First-principles data

α-cristobalite SiO2(101) surface with 4.9 single silanols/nm², etch step (*O)3GeF + HF(g) → (*O)2GeF2 + *OH (HF breaking the Ge-O back bond; Ge in place of the reacting Si atom), 1.63 nm² surface cell; rev-vdW-DF2//r2SCAN+rVV10 (remark: r2SCAN+rVV10 missed its lab check on barriers; a lower path may exist); activation energy from the adsorbed state: 1.32 eV; transition-state energy relative to the separated reactants: 0.70 eV; E_a,rev: 0.87 eV
hydrogen-terminated silicon (110) with one Si-H bond per top-layer atom, etch step (*Si)(*SiH)SiF2 + HF(g) + H2O(g) → (*SiH)SiF3 + *SiH + H2O(g) (HF breaking the Si-Si back bond, with H2O as the proton's relay; once the site has reacted with 1 HF), 1.25 nm² surface cell; RPBE//r2SCAN+rVV10 (remark: r2SCAN+rVV10 missed its lab check on barriers); activation energy from the adsorbed state: 0.98 eV; transition-state energy relative to the separated reactants: 0.59 eV; reverse activation energy relative to the adsorbed products: 2.04 eV; overall E_a (max. rise from any state to a later one, incl. desorption): 1.09 eV